Compound  Space group  Theory  Result
Hf2ZrBi  P21/m  r2SCAN  bare conduction-electron plasma energy Ep 3.09 eV; minimum unscreened plasma energy over polarizations 2.08 eV; lowest bulk plasmon energy 16.29 eV; total solar absorptance of an opaque surface 48 %; daylight transmission at 10 nm thickness 28 %; spectral extent of optical hyperbolicity 0.00 eV
AlSnAsO6  P-31c  r2SCAN  main component Vzz of the EFG tensor at As 0.95 ×10²¹ V/m²; asymmetry parameter η of the As EFG tensor 0.00; abs(CQ) for As 7.14 MHz; highest nuclear quadrupole resonance frequency of arsenic 3.57 MHz; main component Vzz of the EFG tensor at O -11.6 ×10²¹ V/m²; asymmetry parameter η of the O EFG tensor 0.97
LiBaMnO3  Cmcm  r2SCAN+U  E_f -2.42 eV per atom
Bi4Pd6O19  I23  r2SCAN  DOS at EF 0.49 per eV per atom
Ca3LaTe4  Cmmm  r2SCAN+rVV10  mean Bader effective charge QB of Ca 1.45 e; mean Bader effective charge QB of La 1.59 e; mean Bader effective charge QB of Te -1.48 e
CuMnGaSe3  Cm  r2SCAN  average spin moment per Mn atom including induced moments 4.93 μB
CaAu6Al3  P1  r2SCAN  main component Vzz of the EFG tensor at Ca 1.22 ×10²¹ V/m²; asymmetry parameter η of the Ca EFG tensor 0.84; abs(CQ) for Ca 1.20 MHz; highest nuclear quadrupole resonance frequency of calcium 0.238 MHz
Pd2PtSn  P4/mmm  r2SCAN  small-sphere absorption in water over the 400–700 nm range 12 μm²/μm³; small-sphere absorption in water over the 700–1350 nm range 2.2 μm²/μm³
CuCrZrS4  Imma  r2SCAN shifted to the HSE06 gap  long-wavelength refractive index 3.27; optical permittivity ε_opt 10.7; RI at 589 nm 3.76; optical birefringence (λ → ∞) 0.175; birefringence value (Δn) at λ = 589 nm 0.631; photon energy hν at the 1 per micron onset of direct absorption 0.92 eV
Cr2Ni9Al  P4/mmm  r2SCAN  E_f -0.12 eV per atom
CaAg3Zn2  P63/mmc  r2SCAN  daylight transmission at 10 nm thickness 36 %; spectral extent of optical hyperbolicity 0.00 eV; average imaginary part of the interband relative permittivity (800–2500 nm) 29
Co2NiInN  P4/mmm  r2SCAN  occupation n_5p per In atom 2.4; occupied In 5p band center relative to the Fermi level -4.06 eV; occupation n_2p per N atom 4.3; occupied N 2p band center relative to the Fermi level -6.78 eV
CrTaO4  Cmmm  HSE06  maximum absolute local magnetic moment on Cr (atomic-sphere integration) 2.48 μB
KMgSb  P4/nmm  r2SCAN + spin-orbit coupling  hole-band spin splitting 0.00 meV; linear spin-splitting coefficient for holes 0.00 eV Å; conduction-band spin splitting Δc 0.00 meV; conduction-band spin-splitting coefficient α 0.00 eV Å
HfCuGaAl  Pmmm  r2SCAN  bare conduction-electron plasma energy Ep 5.28 eV; minimum unscreened plasma energy over polarizations 4.90 eV; lowest bulk plasmon energy 16.40 eV; total solar absorptance of an opaque surface 45 %; daylight transmission at 10 nm thickness 25 %; spectral extent of optical hyperbolicity 0.00 eV
C12H8O2  P21/c  r2SCAN+rVV10  mean Bader effective charge QB of C 0.13 e; mean Bader effective charge QB of H 0.10 e; mean Bader effective charge QB of O -1.17 e
VMnB  P-62m  r2SCAN  reflectance at 450 nm 65 %; reflectance at 550 nm 59 %; reflectance at 633 nm 61 %; reflectance at 650 nm 62 %
AgNbF6  P42/mcm  r2SCAN  G 4.0 GPa; Young's modulus 11.6 GPa; Poisson's ratio (μ) 0.45; density 4.47 g/cm^3; bulk modulus (K) 40.5 GPa; AU 9.6
LiFeBr4  I-4  r2SCAN+U+rVV10 shifted to the HSE06 gap  photon energy hν at the 1 per micron onset of direct absorption 3.09 eV; computed energy difference ΔE (absorption onset minus band gap) 0.11 eV; photon energy hν at the 10 per micron onset of direct absorption 3.18 eV; absorption coefficient at 589 nm from direct transitions 0.00 per μm; photovoltaic efficiency limit of a 0.5 μm film from direct optical transitions 3.5 %
C21H13NOS2  P-1  r2SCAN+rVV10  occupation n_2p per C atom 2.7; centroid of the occupied C 2p PDOS (E_VBM = 0) -5.58 eV; occupation n_1s per H atom 0.7; centroid of the occupied H 1s PDOS (E_VBM = 0) -6.44 eV; occupation n_2p per O atom 3.8; centroid of the occupied O 2p PDOS (E_VBM = 0) -6.26 eV
Cu2MnInSe4  I-42m  r2SCAN  E_f -0.56 eV per atom
Sr2In3Ge  Cm  r2SCAN  mean Bader basin volume V_Bader of Sr 21.2 Å³; mean Bader basin volume V_Bader of In 32.2 Å³; mean Bader basin volume V_Bader of Ge 32.4 Å³
Co3FeN4  I-42m  r2SCAN  ρλ along the worst axis 13.8 ×10⁻¹⁶ Ω m²; transport spin polarization Pt 43 %
Ti6MnTe2  P-62m  r2SCAN  ε1 at 633 nm -1.1; imaginary permittivity ε″ at 633 nm 22
La2Pd2AsP  P-6m2  r2SCAN  reflectance at 450 nm 38 %; reflectance at 550 nm 47 %; reflectance at 633 nm 50 %; reflectance at 650 nm 51 %
SrCuMg(PO4)2  P-1  r2SCAN+U  mean Bader basin volume V_Bader of Sr 16.8 Å³; mean Bader basin volume V_Bader of Cu 9.0 Å³; mean Bader basin volume V_Bader of Mg 5.0 Å³; mean Bader basin volume V_Bader of P 2.7 Å³; mean Bader basin volume V_Bader of O 14.3 Å³
Rb3Sc2Br9  P63/mmc  r2SCAN+rVV10  E_f -2.02 eV per atom
Mg2NbRh4In  P4/mmm  r2SCAN  cell volume per atom 15.4 Å³ per atom
Ca2RhIr3  R-3m  r2SCAN  modulus of the Ir atomic spin moment with SO coupling 0.00 μB
Ca4Pt2N  I4/mmm  r2SCAN  interband contribution to ε2 at 3 eV 7.9; interband contribution to ε2 at 5 eV 4.0
SrNi3Pd4O12  Im-3  r2SCAN+U  main component Vzz of the EFG tensor at Sr 0.00 ×10²¹ V/m²; main component Vzz of the EFG tensor at Ni 20.3 ×10²¹ V/m²; asymmetry parameter η of the Ni EFG tensor 0.09; abs(CQ) for Ni 79.5 MHz; highest nuclear quadrupole resonance frequency of nickel 39.8 MHz; main component Vzz of the EFG tensor at O -14.9 ×10²¹ V/m²
ZnMnIn4S8  Cm  r2SCAN+rVV10  first-neighbor distance r(Zn–S) 2.33 angstrom; first-neighbor distance r(In–S) 2.40 angstrom; first-neighbor distance r(Mn–S) 2.54 angstrom